Computed values

## amorphous oxide with a metal composition of In:Ga:Zn = 5:1:6, O atom (bonded to 1 In, 1 Ga and 2 Zn; 2.84 Å from the defect) at an O vacancy holding one H (charge +1; as H on metal; the missing O was bonded to 1 In, 1 Ga and 2 Zn; nearest metals Zn at 1.9 Å, In at 2.0 Å, Ga at 2.9 Å, Zn at 3.5 Å and Zn at 3.6 Å)
HSE06 on r2SCAN geometries results
remark: such values missed their lab check; a learned potential made the glass; includes a lasting rearrangement of the glass
¹⁷O C_Q: 1.76 MHz

## amorphous In-Ga-Zn oxide (In:Ga:Zn = 1:3:2), O atom (bonded to 1 In, 1 Ga and 1 Zn; 3.89 Å from the defect) at an O vacancy (charge +2; the missing O was bonded to 2 In, 1 Ga and 1 Zn; nearest metals In at 2.1 Å, Ga at 2.2 Å, Zn at 2.5 Å, Zn at 3.6 Å and In at 3.6 Å)
r2SCAN results
remark: such values missed their lab check; a learned potential made the glass
¹⁷O C_Q: 5.15 MHz
asymmetry parameter η of the electric field gradient tensor: 0.41

## amorphous In-Zn-O with In:Zn = 2:1, O atom (bonded to 2 In and 1 Zn; 2.97 Å from the defect) at interstitial H (charge -1; as H on metal; nearest metals In at 1.9 Å, In at 2.1 Å, In at 3.6 Å, In at 3.7 Å and In at 3.8 Å)
LAK on r2SCAN geometries results
remark: such values missed their lab check; a learned potential made the glass; usually not the lowest form at this charge
¹⁷O C_Q: 4.67 MHz

## amorphous In-Zn-O with In:Zn = 1:5, O atom (bonded to 4 Zn; 3.19 Å from the defect) at interstitial H (charge -1; as H on metal; nearest metals Zn at 1.6 Å, Zn at 1.7 Å, Zn at 2.7 Å, Zn at 2.7 Å and Zn at 2.8 Å)
LAK on r2SCAN geometries results
remark: such values missed their lab check; a learned potential made the glass; usually not the lowest form at this charge; the sign means little, as η is near 1
¹⁷O C_Q: -3.02 MHz

## amorphous InGaZnO4, O atom (bonded to 1 Ga and 2 Zn; 3.00 Å from the defect) at interstitial H (charge -1; as a hydroxyl; nearest metals Zn at 2.3 Å, Zn at 2.5 Å, Zn at 2.6 Å, In at 2.7 Å and Ga at 3.3 Å)
LAK on r2SCAN geometries results
remark: such values missed their lab check; a learned potential made the glass; it may ionize in a larger cell; metals trap two of the electrons, and in HSE06 such forms are almost never as stable as charge +1
¹⁷O C_Q: 4.64 MHz

## amorphous oxide with a metal composition of In:Ga:Zn = 3:1:1, O atom (bonded to 1 In, 1 Ga and 2 Zn; 2.65 Å from the defect) at interstitial H (charge -1; as a hydroxyl; nearest metals Ga at 2.4 Å, Zn at 2.7 Å, Ga at 2.8 Å, Zn at 2.8 Å and Zn at 3.0 Å)
HSE06 on r2SCAN geometries results
remark: such values missed their lab check; a learned potential made the glass; it may ionize in a larger cell; metals trap two of the electrons, and in HSE06 such forms are almost never as stable as charge +1; includes a lasting rearrangement of the glass
¹⁷O C_Q: 3.17 MHz

## amorphous In-Zn-O with In:Zn = 1:3, O atom (bonded to 1 In and 4 Zn at 1.98 to 2.40 Å), defect-free quenched configuration #2
r2SCAN results
remark: such values missed their lab check; a learned potential made the glass
¹⁷O C_Q: 2.25 MHz
asymmetry parameter η of the electric field gradient tensor: 0.41

## amorphous Ga-Zn-O with Ga:Zn = 5:1, O atom (neighbours Ga at 1.87 Å (which has 4 O), Ga at 1.91 Å (4 O), Ga at 1.93 Å (4 O); 1.81 Å from the defect) at an O vacancy (charge +2; the missing O was bonded to 2 Ga and 2 Zn; nearest metals Ga at 2.2 Å, Ga at 2.4 Å, Zn at 2.5 Å, Zn at 2.7 Å and Ga at 3.0 Å)
LAK on r2SCAN geometries results
remark: such values missed their lab check; a learned potential made the glass; includes a lasting rearrangement of the glass
¹⁷O C_Q: 3.82 MHz
asymmetry parameter η of the electric field gradient tensor: 0.80

## amorphous In-Ga-O with In:Ga = 1:1, O atom (bonded to 2 In and 1 Ga at 1.84 to 2.19 Å), defect-free quenched configuration #1
r2SCAN with semicore states results
remark: such values missed their lab check; a learned potential made the glass
¹⁷O C_Q: 3.79 MHz

## amorphous In-Ga-Zn oxide (In:Ga:Zn = 1:1:4), O atom (bonded to 1 In, 1 Ga and 1 Zn; 1.85 Å from the defect) at interstitial H (charge -1; as a hydroxyl; nearest metals Ga at 2.5 Å, Zn at 2.6 Å, Zn at 2.6 Å, In at 2.6 Å and Zn at 2.7 Å)
HSE06 on r2SCAN geometries results
remark: such values missed their lab check; a learned potential made the glass; it may ionize in a larger cell; metals trap two of the electrons, and in HSE06 such forms are almost never as stable as charge +1
¹⁷O C_Q: 4.11 MHz

## amorphous In-Ga-Zn oxide (In:Ga:Zn = 3:1:2), O atom (bonded to 1 In and 3 Zn at 1.93 to 2.13 Å), defect-free, quenched sample 7
r2SCAN results
remark: such values missed their lab check; a learned potential made the glass
¹⁷O C_Q: 1.98 MHz
asymmetry parameter η of the electric field gradient tensor: 0.13

## amorphous Ga-Zn oxide (Ga:Zn = 1:5), O atom (neighbours Zn at 1.87 Å (which has 4 O), Zn at 1.88 Å (3 O), Zn at 1.94 Å (4 O); 2.78 Å from the defect) at interstitial H (charge -1; as H on metal; nearest metals Zn at 1.6 Å, Zn at 1.8 Å, Zn at 1.9 Å, Zn at 3.3 Å and Zn at 3.4 Å)
r2SCAN results
remark: such values missed their lab check; a learned potential made the glass; usually not the lowest form at this charge
¹⁷O C_Q: 3.87 MHz
asymmetry parameter η of the electric field gradient tensor: 0.57

## amorphous oxide with a metal composition of In:Ga:Zn = 2:1:1, O atom (bonded to 2 In and 1 Zn; 3.57 Å from the defect) at interstitial H (charge -1; as H on metal; nearest metals Zn at 1.6 Å, In at 2.1 Å, Ga at 2.7 Å, Zn at 2.8 Å and In at 3.2 Å)
LAK on r2SCAN geometries results
remark: such values missed their lab check; a learned potential made the glass; usually not the lowest form at this charge
¹⁷O C_Q: 2.30 MHz

## amorphous oxide with a metal composition of In:Ga:Zn = 4:2:3, O atom (bonded to 1 In and 2 Zn; 3.61 Å from the defect) at interstitial H (charge +1; as a hydroxyl; nearest metals Ga at 2.4 Å, Zn at 2.5 Å, In at 2.5 Å, Zn at 2.7 Å and In at 2.7 Å)
LAK on r2SCAN geometries results
remark: such values missed their lab check; a learned potential made the glass
¹⁷O C_Q: 3.92 MHz

## amorphous In-Zn-O with In:Zn = 1:1, O atom (bonded to 3 In and 1 Zn; 3.16 Å from the defect) at interstitial H (charge +1; as a hydroxyl; nearest metals Zn at 2.4 Å, In at 2.5 Å, Zn at 2.6 Å, In at 2.7 Å and Zn at 2.7 Å)
HSE06 on r2SCAN geometries results
remark: such values missed their lab check; a learned potential made the glass; includes a lasting rearrangement of the glass
¹⁷O C_Q: 1.95 MHz

## amorphous In-Zn oxide (In:Zn = 1:2), O atom (bonded to 3 In and 1 Zn; 3.10 Å from the defect) at an O vacancy (charge 0; the missing O was bonded to 4 In; nearest metals In at 1.7 Å, In at 1.8 Å, In at 2.5 Å, Zn at 2.9 Å and In at 2.9 Å)
LAK on r2SCAN geometries results
remark: such values missed their lab check; a learned potential made the glass; includes a lasting rearrangement of the glass
¹⁷O C_Q: -1.91 MHz

## amorphous In-Ga-Zn oxide (In:Ga:Zn = 2:1:3), O atom (bonded to 1 In, 1 Ga and 1 Zn; 3.29 Å from the defect) at an O vacancy holding one H (charge -1; as H on metal; the missing O was bonded to 2 In, 1 Ga and 1 Zn; nearest metals In at 2.1 Å, Zn at 2.1 Å, Ga at 2.1 Å, In at 2.2 Å and Zn at 3.3 Å)
LAK on r2SCAN geometries results
remark: such values missed their lab check; a learned potential made the glass; metals trap two of the electrons, and in HSE06 such forms are almost never as stable as charge +1; includes a lasting rearrangement of the glass
¹⁷O C_Q: 4.72 MHz

## amorphous In-Ga-Zn oxide (In:Ga:Zn = 10:1:1), O atom (bonded to 3 In at 2.04 to 2.10 Å) (the lower in coupling of 2 such), defect-free, quenched sample 4
HSE06 on r2SCAN geometries results
remark: such values missed their lab check; a learned potential made the glass
¹⁷O C_Q: 4.79 MHz

## amorphous In-Ga-O with In:Ga = 1:2, O atom (bonded to 1 In and 2 Ga; to 2 In and 2 Ga without the defect; 1.80 Å from the defect) at an O vacancy (charge +2; the missing O was bonded to 1 In and 2 Ga; nearest metals Ga at 2.1 Å, In at 2.1 Å, Ga at 2.2 Å, Ga at 2.6 Å and Ga at 3.4 Å)
HSE06 on r2SCAN geometries results
remark: such values missed their lab check; a learned potential made the glass; includes a lasting rearrangement of the glass
¹⁷O C_Q: 4.63 MHz

## amorphous oxide with a metal composition of In:Ga:Zn = 2:2:1, O atom (bonded to 2 In, 1 Ga and 1 Zn; 3.46 Å from the defect) at interstitial H (charge +1; as a hydroxyl; nearest metals Ga at 2.4 Å, In at 2.5 Å, Ga at 2.5 Å, Zn at 2.6 Å and Ga at 2.9 Å)
r2SCAN results
remark: such values missed their lab check; a learned potential made the glass
¹⁷O C_Q: 1.54 MHz
asymmetry parameter η of the electric field gradient tensor: 0.57

## amorphous oxide with a metal composition of In:Ga:Zn = 2:3:1, O atom (bonded to 1 In and 2 Ga; to 1 In, 2 Ga and 1 Zn without the defect; 2.12 Å from the defect) at an O vacancy (charge +2; the missing O was bonded to 1 In and 2 Ga; nearest metals In at 2.1 Å, Ga at 2.3 Å, Ga at 2.5 Å, Ga at 2.6 Å and Ga at 3.5 Å)
r2SCAN results
remark: such values missed their lab check; a learned potential made the glass
¹⁷O C_Q: 3.86 MHz
asymmetry parameter η of the electric field gradient tensor: 0.86

## amorphous oxide with a metal composition of In:Ga:Zn = 5:1:3, O atom (bonded to 2 In and 2 Zn; to 3 In and 2 Zn without the defect; 2.88 Å from the defect) at an O vacancy holding one H (charge -1; as H on metal; the missing O was bonded to 3 In and 1 Zn; nearest metals In at 1.9 Å, Zn at 2.3 Å, In at 2.3 Å, In at 2.5 Å and In at 3.7 Å)
LAK on r2SCAN geometries results
remark: such values missed their lab check; a learned potential made the glass; it may ionize in a larger cell; metals trap two of the electrons, and in HSE06 such forms are almost never as stable as charge +1
¹⁷O C_Q: 4.64 MHz

## amorphous oxide with a metal composition of In:Ga:Zn = 1:2:1, O atom (bonded to 1 Ga and 3 Zn at 1.92 to 2.05 Å), defect-free quenched configuration #1
LAK on r2SCAN geometries results
remark: such values missed their lab check; a learned potential made the glass
¹⁷O C_Q: 1.24 MHz

## amorphous In-Ga-O with In:Ga = 3:1, O atom (bonded to 3 Ga; 3.07 Å from the defect) at an O vacancy holding two H (charge +2; as one H on metal and a hydroxyl; the missing O was bonded to 1 In and 2 Ga; nearest metals In at 1.8 Å, Ga at 1.8 Å, Ga at 2.7 Å, Ga at 2.9 Å and Ga at 3.5 Å)
LAK on r2SCAN geometries results
remark: such values missed their lab check; a learned potential made the glass
¹⁷O C_Q: 6.64 MHz

## amorphous In-Ga-Zn oxide (In:Ga:Zn = 1:1:2), O atom (bonded to 1 Ga and 2 Zn at 1.81 to 2.05 Å), defect-free, quenched sample 3
r2SCAN with semicore states results
remark: such values missed their lab check; a learned potential made the glass
¹⁷O C_Q: -3.36 MHz